r2SCAN+rVV10 gives a full inhibitor layer of ethanol (bound by EtOH + OH* → C2H5O* + H2O) on a-SiO2 with a surface OH coverage of 4.1 per nm² (1.45 nm² periodic slab, molecular surface concentration 3.4 nm⁻²) (remark: one patch of a glass that a learned potential made; the slab has a lower form; this layer may not form) a largest pinhole diameter after desorption of the least strongly bound molecule of 4.8 Å, a surface coverage θ from the molecules' van der Waals radii of 0.62, a maximum opening diameter of 4.2 Å and an average elevation of the molecules' outermost atoms above the surface of 2.1 Å.
r2SCAN+rVV10 predicts that the band of the P-H stretch of PH2 bonded to Si (2 modes per cell) at the reacting site after the step PH3(g) → PH2* + H* (at the two atoms of one dimer (bare Si and bare Ge)) on pristine Si(001)(2×1) (lateral cell size 2.4 nm²) (remark: the product may have lower forms) has an average length of the stretching bonds of 1.425 Å and an axial component of the bond's Cartesian interatomic force constant of 19.3 eV/Å².
LAK on r2SCAN geometries gives a Zn atom (with a share of the trapped electrons; neighbours O at 2.04, 2.04 and 2.07 Å; nearest metal Zn at 2.43 Å; 3.61 Å from the defect) at interstitial H (charge -1; as a hydroxyl; nearest metals Zn at 2.3 Å, Zn at 2.4 Å, Zn at 2.5 Å, In at 2.5 Å and Zn at 2.7 Å) in non-crystalline In–Ga–Zn oxide with [In]:[Ga]:[Zn] = 2:1:3 (remark: such values missed their lab check; a learned potential made the glass; it may ionize in a larger cell; metals trap two of the electrons, and in HSE06 such forms are almost never as stable as charge +1; includes a lasting rearrangement of the glass) an electric quadrupole interaction constant C_Q(⁶⁷Zn) of -9.5 MHz and an asymmetry parameter η of the electric field gradient tensor of 0.57.
rev-vdW-DF2 gives the reaction Cu(hfac)(cod)* + H* → Cu(cod)* + Hhfac* on Cu(111) (Hhfac: hexafluoroacetylacetone (enol), cod: 1,5-cyclooctadiene, hfac: hexafluoroacetylacetonate) (remark: this method puts whole depositions too far uphill) a surface reaction energy ΔE, each adsorbate in its own cell of -0.01 eV.
ωB97M-V/SMD//B3LYP-D4 predicts that Ge(SiH3)(OH)2-H + HF2⁻ (aqueous Ge-H cleavage, SiGe cluster model) (explicit solvation by 3 further H2O, 1 mol dm⁻³ etchant, by an associative mechanism) (remark: this method missed its lab check) has a ΔG of the reactant complex vs. separated reactants (25 °C) of 18.7 kJ mol⁻¹, a Gibbs free energy of the first transition state (Ge-F bond formation and H transfer) relative to the separated reactants at 25 °C of 52.2 kJ mol⁻¹, a ΔG(INT) vs. separated reactants (adduct, 25 °C) of 34.9 kJ mol⁻¹, a Gibbs free energy of TS2 (Ge–H bond cleavage with H transfer) relative to the separated reactants at 25 °C of 107.8 kJ mol⁻¹ and a relative Gibbs energy of the post-reaction complex (25 °C, separated reactants as zero) of -22.6 kJ mol⁻¹.
HSE06 on r2SCAN geometries predicts that an O atom (bonded to 2 In and 2 Zn; 3.13 Å from the defect) at interstitial H (charge -1; as H on metal; nearest metals In at 1.8 Å, In at 2.8 Å, Ga at 3.0 Å, Zn at 3.2 Å and In at 3.3 Å) in amorphous InGaZnO4 of low density (5.24 g/cm³) (remark: such values missed their lab check; a learned potential made the glass; usually not the lowest form at this charge; includes a lasting rearrangement of the glass) has a ¹⁷O NMR quadrupolar coupling parameter C_Q of 5.99 MHz.
HSE06 + Boltzmann transport with a constant mean free path predicts that Ni3Sn-type La3Al (P63/mmc) (r2SCAN structure) (remark: not checked against measurements) has a Δρ_⊥/ρ_0 (orbital, averaged over three axes, Bλ = 100 T·nm) of 2.6 %, a Δρ_⊥/ρ_0 (orbital, averaged over three axes, Bλ = 1000 T·nm) of 46 %, an orbital LMR at B × MFP = 100 T nm (mean of three axes) of 1.2 % and an orbital LMR at B × MFP = 1000 T nm (mean of three axes) of 15 %.
r2SCAN ΔSCF predicts that an O atom (bonded to 1 Si at 1.67 Å and 1 W at 1.91 Å with an angle of 103°; 2.1 Å into the amorphous SiO2 from the electrode's outer plane) in a stack of amorphous SiO2 between W(110) electrodes with 1.8 more O per nm² (remark: atoms' shifts narrowly missed their lab check; one small model of the interface; the stack has a lower, rebuilt form; the oxide's binding energies are probably too high) has an O 1s BE (vs. E_F, calibrated to one measured line) of 530.08 eV.
HSE06 on r2SCAN+rVV10 geometries gives a free-standing HfO2 slab (parent phase: polar orthorhombic Pca21, orientation: (010), cation layers: 6) (polar c axis, coverage of 3 H2O per 26 Å² on each face) (remark: not checked against measurements) a total energy referenced to the bulk monoclinic (P21/c) crystal and isolated H2O molecules at T = 0 K of -21.0 meV per cation and an E_rel of the parent crystal (reference: bulk monoclinic P21/c) of 72.4 meV per cation.
transition-state theory on r2SCAN+rVV10 gives the reaction Hf(NO3)4 → HfN4O12* (with its ring open) at a full inhibitor layer of acetylacetone (enol) (bound by Hacac → C5H7O2* + ½ H2; 2.5 per nm²) on bare ruthenium(0001) (surface cell area 1.57 nm², p = 10 Pa) (remark: not checked against measurements; from a constrained structure, not a true saddle; the adsorbed precursor is ionized, so this holds only at about one per cell; the inhibitors move aside, over an unknown barrier; the rate leaves out the wait in a deeper state, so may be far too fast; the top may be a constrained point on the way into the layer; with estimated vibrations) an Arrhenius activation energy of the reaction from the adsorbed state at 250 °C of 0.70 eV, a log10(A / s⁻¹) for the reaction from the adsorbed state at 250 °C of 12.1 and a log10(k/s⁻¹) from the adsorbed state at 250 °C of 5.3.
DFT-r2SCAN gives Cr replacing Mo in α-MoSi2 (remark: not checked against measurements) a defect relaxation volume of -4.5 Å3, a slope of the defect formation energy versus biaxial strain in the (001) plane (tensile positive) of 95 meV/% and a formation energy change per unit tensile strain under [100] uniaxial stress of 36 meV/%.
DFT-r2SCAN gives a substitutional O dopant in diamond-cubic Ge (charge state 0, optimized geometry with off-center O) an oxygen–germanium separation (2 closest Ge atoms neighbouring O or its initial position) of 1.86 Å and an oxygen–germanium separation for the 3rd to 4th closest Ge atoms in the combined coordination environment of O and its starting site of 2.93 Å.
ωB97X-D3(BJ) predicts that gaseous In(vinyl)2⁻ (singlet, anion of: divinylindium) has an E_ZPE of 2.176 eV.
transition-state theory on optB88-vdW//r2SCAN+rVV10 predicts that tricarbonyl(trimethylenemethane)ruthenium adsorbed on a full inhibitor layer of butanethiol (bound by BuSH + OH* → C4H9S* + H2O; 3.0 per nm²), less one molecule per cell, on m-ZrO2(-111) hydroxylated with 4.5 bridging OH nm⁻² (surface cell area 1.33 nm², p = 10 Pa) (remark: not checked against measurements; with estimated vibrations) has a base-10 logarithm of the equilibrium fractional coverage of the intact adsorbate at 250 °C, without reactions of -3.3.
detailed balance with unit sticking on rev-vdW-DF2 gives CH4(ads) on NiSi(111) with Ni/Si termination (remark: this method missed its lab check on binding energies) a log10 k_des(200 °C) in s⁻¹ of 11.2, a log10 k_des(300 °C) in s⁻¹ of 11.3 and a log10 k_des(400 °C) in s⁻¹ of 11.3.
DFT-r2SCAN gives an isolated [111] nanowire with a diameter of 0.6 nm, made of Mo (#229) (5 atoms/cell, 300 K, I ∥ wire axis) (remark: not checked against measurements; another spin state competes) a ballistic conductance at -0.2 eV relative to the Fermi level of 6.15 G₀, a ballistic conductance at -0.1 eV relative to the Fermi level of 5.85 G₀, a ballistic conductance at +0.1 eV relative to the Fermi level of 6.00 G₀ and a ballistic conductance at +0.2 eV relative to the Fermi level of 6.01 G₀.